| Compound | Symmetry | Method | Result |
|---|---|---|---|
| BaSrCaAu2 | C2/m | r²SCAN | interband imaginary permittivity ε″ at 0.5 eV 64; interband imaginary permittivity ε″ at 0.75 eV 40; interband imaginary permittivity ε″ at 1 eV 31; interband imaginary permittivity ε″ at 1.25 eV 25; interband imaginary permittivity ε″ at 1.5 eV 18; interband imaginary permittivity ε″ at 2 eV 7.7 |
| MnFe3P4O16 | Pmn2_1 | r2SCAN+U | me* 14.00 m_0 |
| IrCoSrB2 | I-4m2 | r²SCAN | reflectivity (450 nm) 29 %; reflectivity (550 nm) 41 %; reflectivity (633 nm) 44 %; reflectivity (650 nm) 44 % |
| Mn4MoTa | F-43m | r²SCAN | tantalum electric field gradient (Vzz) 2.27 ×10²¹ V/m²; η of the EFG at Ta 0.31; Ta quadrupolar coupling magnitude 174 MHz; highest NQR transition frequency for Ta 36.9 MHz; molybdenum electric field gradient (Vzz) 3.37 ×10²¹ V/m²; η of the EFG at Mo 0.05 |
| Ta5CrRu4 | P4/mmm | r²SCAN | total ms (with SOC) 0.50 μB per formula unit |
| (NH4)2NbOF5 | C2/c | r2SCAN+rVV10 | mean Bader basin volume V_Bader of N 14.6 Å³; mean Bader basin volume V_Bader of H 2.4 Å³; mean Bader basin volume V_Bader of Nb 8.9 Å³; mean Bader basin volume V_Bader of O 15.4 Å³; mean Bader basin volume V_Bader of F 15.2 Å³ |
| Mo11V | Immm | r²SCAN | product of resistivity and electron mean free path along the least favourable axis 8.87 ×10⁻¹⁶ Ω m² |
| VCaF4 | I4_1md | r2SCAN+U | B/G 3.54; longitudinal elastic wave velocity (vl) 6.02 km s⁻¹; transverse elastic wave velocity vt 2.73 km s⁻¹; mean acoustic wave velocity 3.08 km s⁻¹; T_Debye 379 K; minimum phonon thermal conductivity 1.1 W/m·K |
| UOI3 | C2/m | r2SCAN+rVV10 shifted to the HSE06 gap | refractive index at 589 nm at 38° to the c axis 2.77; real part of the refractive index at 589 nm with the electric field 14° off the b axis 2.79; refractive index n at 7° from [100] (λ = 589 nm) 3.36 |
| AlGaMgTe4 | I-4 | r2SCAN with spin–orbit coupling | r²SCAN bandgap including SOC 1.56 eV |
| AuPtPd2Sc4 | R-3m | r²SCAN | Drude plasma energy ħΩ_p 5.13 eV; root-mean-square Fermi velocity 5.86 ×10⁵ m/s; ρ0 × λ 11.6 ×10⁻¹⁶ Ω m²; plasma frequency along the direction where it is lowest 5.10 eV; ωp,max 5.15 eV; ρλ product along the best axis 11.5 ×10⁻¹⁶ Ω m² |
| K2MnRh2S6 | C2/m | HSE06 | calculated minimum direct band gap 1.64 eV |
| SnCu2RbCl8 | P-1 | r2SCAN+U+rVV10 | atomic volume 26.2 A^3/atom |
| CuKCsBr4 | P2_1/m | r2SCAN+U+rVV10 | cesium electric field gradient (Vzz) -1.23 ×10²¹ V/m²; η of the EFG at Cs 0.82; Cs quadrupolar coupling magnitude 0.102 MHz; highest NQR transition frequency for Cs 0.020 MHz; potassium electric field gradient (Vzz) 1.23 ×10²¹ V/m²; η of the EFG at K 0.17 |
| Bi2DyO4I | P4/mmm | r²SCAN | bulk modulus K 74 GPa |
| NpFrSe2 | P6_3/mmc | r2SCAN+rVV10 | size of the spin moment per neptunium atom with spin-orbit interaction included 3.62 μB |
| AgF3 | Pnma | r²SCAN | net magnetic moment μ 0.00 μ_B/atom |
| La2NiAu2 | C2/m | r²SCAN | Drude plasma energy ħΩ_p 3.17 eV; root-mean-square Fermi velocity 4.16 ×10⁵ m/s; ρ0 × λ 21.5 ×10⁻¹⁶ Ω m²; plasma frequency along the direction where it is lowest 2.65 eV; ωp,max 3.65 eV; ρλ product along the best axis 16.2 ×10⁻¹⁶ Ω m² |
| Rh4Fe3Mg | Pmmm | r²SCAN | Drude plasma energy ħΩ_p 4.46 eV; root-mean-square Fermi velocity 5.98 ×10⁵ m/s; ρ0 × λ 19.9 ×10⁻¹⁶ Ω m²; plasma frequency along the direction where it is lowest 4.23 eV; ωp,max 4.85 eV; ρλ product along the best axis 15.0 ×10⁻¹⁶ Ω m² |
| Mo4Nb2Si5 | Ibam | r²SCAN | niobium 4d density of states at the Fermi energy per eV per niobium atom 1.00; molybdenum 4d density of states at the Fermi energy per eV per molybdenum atom 0.93; silicon 3p density of states at the Fermi energy per eV per silicon atom 0.087 |
| Ba8RhPt2Sn | Cmmm | r²SCAN | Sn 5s PDOS per atom integrated over occupied states 1.8; normalized first moment of the occupied Sn 5s projected density of states about EF -6.61 eV; Sn 5p PDOS per atom integrated over occupied states 4.0; normalized first moment of the occupied Sn 5p projected density of states about EF -1.11 eV |
| In2Rh3Hf2 | R-3m | r²SCAN | unscreened plasma energy of the conduction electrons 3.54 eV; lowest unscreened intraband plasma energy over electric-field directions 3.30 eV; lowest bulk plasmon energy 12.65 eV; absorptance averaged over the solar spectrum in the opaque limit 50 %; light transmittance τv of a 10 nm layer 25 %; spectral width of the hyperbolic regime 0.00 eV |
| YSr4S5 | I4/m | r2SCAN+rVV10 | atomic volume 25.5 A^3/atom |
| Gd2ZnTiO6 | P21/c | r2SCAN shifted to the HSE06 gap | n∞ 2.15; electronic contribution to the dielectric constant 4.61; real part of the complex refractive index at 589 nm 2.20; optical birefringence (λ → ∞) 0.042; birefringence (λ = 589 nm) 0.046; Abbe coefficient 32 |
| Mg4LaSr3 | P4/mmm | r²SCAN | density of states at the Fermi level 0.85 per eV per atom |
| TcNa3N3 | P2_1/c | r²SCAN | energy above the ground-state hull 0.0 meV per atom; E_coh per atom 3.80 eV/atom; crystal density 3.34 g/cm3 |
| C8H16Cu4I4S4 | P4/n | r2SCAN+rVV10 shifted to the HSE06 gap | direct absorption onset at α = 1 μm⁻¹ 3.11 eV; calculated blueshift of the absorption onset from the bandgap 0.48 eV; direct absorption onset at α = 10 μm⁻¹ 3.40 eV; direct contribution to the absorption coefficient at 589 nm 0.00 per μm; limiting efficiency of a 0.5-micrometre-thick solar cell based on the direct absorption spectrum 3.7 % |
| GaCl3 | C2/m | r2SCAN+rVV10 | splitting of the top two valence bands 0.00 eV |
| Ag4GaAl3 | C2/m | r²SCAN | C46 -9.2 GPa |
| AgIrLa2 | Pnma | r²SCAN | C_abs/V of a small sphere in water (400–700 nm) 16 μm²/μm³; C_abs/V of a small sphere in water (700–1350 nm) 7.0 μm²/μm³ |
| CeNa2Sb2Se6 | C2/m | r2SCAN+rVV10 | bulk modulus K 32 GPa |
| Y6P5S | C2/m | r²SCAN | minimum Y–P interatomic distance 2.79 Å; minimum Y–S interatomic distance 2.86 Å |